compound & system & method & remark & result \\
\hline
amorphous Ge0.9Ti0.1O2 on monolayer WS2 & - & r²SCAN with hybrid band edges & a learned potential made the glass; this method failed its lab check & conduction band offset (Ge0.9Ti0.1O2 relative to WS2) 0.272 eV; valence band offset (hole barrier) 4.384 eV \\
ruthenium(10-10)/1L-WSSe (S side down) & - & r²SCAN+rVV10 with HSE06 band edges & this method failed a lab check: a barrier's change between two contacts, against spectra & φBn 0.684 eV; φBp 1.246 eV \\
PtSn–germanium(111) interface & - & r²SCAN with HSE06 band edges & this method failed its lab check & φBn 0.76 eV; φBp -0.11 eV \\
amorphous La0.9Ga0.1O1.5 on GaN & - & r²SCAN with hybrid band edges & a learned potential made the glass; this method failed a lab check: barrier for electrons & conduction band offset (La0.9Ga0.1O1.5 relative to GaN) 1.719 eV \\
V3Pt–zinc selenide (110) interface & - & r²SCAN with HSE06 band edges & this method failed its lab check & φBn 0.98 eV; φBp 1.31 eV \\
indium arsenide covered by AlO0.33N0.78 & - & r²SCAN with hybrid band edges & a learned potential made the glass; this method failed its lab check & conduction band offset (AlO0.33N0.78 relative to InAs) 2.73 eV; valence band offset (hole barrier) 1.398 eV \\
Fm-3m Ag(100) on Fm-3m LuN(100) & - & r²SCAN+rVV10 with HSE06 band edges & this method failed a lab check: a barrier's change between two metals on one substrate & φBn -0.11 eV; φBp 1.17 eV \\
CuZn(110)/strontium molybdate (112) & - & r²SCAN+rVV10 with HSE06 band edges & - & φBn 1.10 eV \\
hafnium triselenide (001) (P2_1/m) contacted by tungsten mononitride (10-10) (P-6m2) & - & r²SCAN+rVV10 with HSE06 band edges & this method failed a lab check: a barrier's change between two metals on one substrate & φBn 0.34 eV; φBp 0.49 eV \\
P42/mnm V8N(100) on R-3c LaAlO3(11-20) & - & r²SCAN+rVV10 with HSE06 band edges & this method failed a lab check: a barrier's change between two metals on one substrate & φBn 1.00 eV; φBp 4.24 eV \\
Mg2Er–silicon(111) interface & - & r²SCAN with HSE06 band edges & this method failed its lab check; 4f levels left out & φBn 0.23 eV; φBp 0.89 eV \\
substitutional Mg on the Ga site at the Pd(001)/GaAs(001) interface & 1.56×10¹⁴ atoms/cm² & hybrid DFT (HSE06) & an idealized interface; the same calculation in r2SCAN failed its lab check on Si and Ge & electron injection barrier at the contact 1.24 eV; φB,p 0.11 eV \\
TiNi2Ga–diamond(001) interface & - & r²SCAN with HSE06 band edges & this method failed its lab check & φBn 4.00 eV; φBp 1.29 eV \\
CuAl–gallium arsenide (001) interface & - & r²SCAN with HSE06 band edges & this method failed its lab check & φBn 0.43 eV; φBp 0.79 eV \\
zirconia(111) (Fm-3m) contacted by thulium(0001) (P6_3/mmc) & - & r²SCAN+rVV10 with HSE06 band edges & this method failed a lab check: a barrier's change between two metals on one substrate; 4f levels left out & φBn 0.47 eV; φBp 4.53 eV \\
VNi2 on ZnTe(001) & - & r²SCAN with HSE06 band edges & this method failed its lab check & φBn 1.53 eV; φBp 0.43 eV \\
zinc tungstate (110) (P2/c) contacted by Hf2Te(100) (C2/m) & - & r²SCAN+rVV10 with HSE06 band edges & this method failed a lab check: a barrier's change between two metals on one substrate & φBn 0.39 eV; φBp 3.96 eV \\
ScCo2–germanium(001) interface & - & r²SCAN with HSE06 band edges & this method failed its lab check & φBn 0.29 eV; φBp 0.36 eV \\
tungsten diselenide (0001) (P6_3/mmc) contacted by nickel germanide (001) (Pnma) & - & r²SCAN+rVV10 with HSE06 band edges & this method failed a lab check: a barrier's change between two metals on one substrate & φBn 0.57 eV; φBp 0.85 eV \\
dicalcium aluminate (010) (Ima2) contacted by molybdenum(110) (Im-3m) & - & r²SCAN+rVV10 with HSE06 band edges & this method failed a lab check: a barrier's change between two metals on one substrate & φBn 1.67 eV; φBp 3.62 eV \\
Ti4P3 on β-Ga2O3(100) & - & r²SCAN with HSE06 band edges & this method failed its lab check & φBn 0.11 eV; φBp 4.07 eV \\
Sr2In2O5(100) (Ima2) contacted by beryllium(0001) (P6_3/mmc) & - & r²SCAN+rVV10 with HSE06 band edges & this method failed a lab check: a barrier's change between two metals on one substrate & φBn 1.14 eV; φBp 1.16 eV \\
ScAs on AlP(001) & - & r²SCAN with HSE06 band edges & this method failed a lab check: a barrier's change between two contacts on one III–V crystal; this method failed a lab check: a barrier's change between two nitrides or other such compounds on Si or Ge & φBn 1.05 eV; φBp 1.21 eV \\
barium tungstate (001) (I4_1/a) contacted by copper(100) (Fm-3m) & - & r²SCAN+rVV10 with HSE06 band edges & this method failed a lab check: a barrier's change between two metals on one substrate & φBn 1.55 eV; φBp 4.66 eV \\
AlGaAs2 covered by Ta0.6La0.4O2.1 & - & r²SCAN with hybrid band edges & a learned potential made the glass; this method failed its lab check & conduction band offset (Ta0.6La0.4O2.1 relative to AlGaAs2) 1.019 eV; valence band offset (hole barrier) 3.111 eV \\
SiGe3 covered by aluminum phosphate & - & r²SCAN with hybrid band edges & a learned potential made the glass; this method failed its lab check & conduction band offset (AlPO4 relative to SiGe3) 3.928 eV; valence band offset (hole barrier) 4.32 eV \\
TaPd3–gallium nitride (10-10) interface & - & r²SCAN with HSE06 band edges & this method failed its lab check & φBn 0.93 eV; φBp 2.22 eV \\
Tl on InP(001) & - & r²SCAN with HSE06 band edges & this method failed a lab check: a barrier's change between two contacts on one III–V crystal; this method failed a lab check: a barrier's change between two nitrides or other such compounds on Si or Ge & φBn 0.64 eV; φBp 0.70 eV \\
PdGa5–4H-SiC(0001) interface & - & r²SCAN with HSE06 band edges & this method failed its lab check & φBn 1.46 eV; φBp 1.68 eV \\
TaV2–zinc oxide (10-10) interface & - & r²SCAN with HSE06 band edges & this method failed its lab check & φBn -0.19 eV; φBp 2.69 eV \\
PdSn–gallium arsenide (001) interface & - & r²SCAN with HSE06 band edges & this method failed its lab check & φBn 0.73 eV; φBp 0.49 eV \\
ZrIr3–Ga2AsSb(110) interface & - & r²SCAN with HSE06 band edges & this method failed its lab check & φBn 0.02 eV; φBp 0.39 eV \\